Q: What does r2SCAN+rVV10 give for Bi2S3 in C2/m?
A: The effective mass of electrons in the layer plane is 0.29 mₑ, the electron DOS effective mass is 0.91 mₑ, the conduction band effective density of states Nc at 300 K is 2.2e+19 cm⁻³, the splitting between the lowest and second-lowest conduction bands is 0.32 eV, the hole effective mass is 1.5 mₑ and the effective hole mass in the layer plane is 1.6 mₑ.

Task: estimate the r2SCAN+rVV10 result for Sr2HfCl8 in #12.
Answer: electron DOS effective mass 4.8 mₑ, conduction band effective density of states Nc at 300 K 2.6e+20 cm⁻³, splitting between the lowest and second-lowest conduction bands 0.15 eV, hole effective mass 2.9 mₑ, hole DOS effective mass 3.9 mₑ and Nv at 300 K 1.9e+20 cm⁻³

Task: estimate the r2SCAN meta-GGA result for RhPt3Sn2 in #26.
Answer: reflectivity (450 nm) 51 %, reflectivity (550 nm) 54 %, reflectivity (633 nm) 57 % and reflectivity (650 nm) 58 %

Task: estimate the r2SCAN meta-GGA result for La3Rh4Si2 in #12.
Answer: electric field gradient (EFG) Vzz at silicon nuclei 2.65 ×10²¹ V/m² and Si-site field-gradient asymmetry parameter 0.24

Q: What does r2SCAN shifted to the HSE06 gap give for La2CuTiSe5 in #36?
A: The index of refraction for a-polarized light (589 nm) is 3.60, the RI at 589 nm (along b) is 3.60 and the c-axis refractive index at 589 nm is 3.54.

Q: What does r2SCAN meta-GGA give for ZrFeNi in #74?
A: The electric field gradient (EFG) Vzz at zirconium nuclei is 0.89 ×10²¹ V/m², the Zr-site field-gradient asymmetry parameter is 0.87, the Zr quadrupolar coupling magnitude is 3.78 MHz, the highest-frequency Zr NQR line is 1.02 MHz, the electric field gradient (EFG) Vzz at iron nuclei is -4.67 ×10²¹ V/m² and the Fe-site field-gradient asymmetry parameter is 0.29.

Q: What does r2SCAN meta-GGA give for WMnB2 in #38?
A: The calculated bandgap energy is 0.00 eV.

Q: What does r2SCAN meta-GGA give for Li3LuSb2 in #164?
A: The Fermi-level DOS including spin-orbit effects is 0.013 per eV per atom.